DFT results

YSc4N5 [R-3m] by PET-MAD-S 1.6 (machine-learned potential) -> frequency of the lowest Γ-point optical mode (negative values denote imaginary frequencies) 117.2 cm^-1
Sc2YN3 [P-3m1] by PET-MAD-S 1.6 (machine-learned potential) -> frequency of the lowest Γ-point optical mode (negative values denote imaginary frequencies) 148.3 cm^-1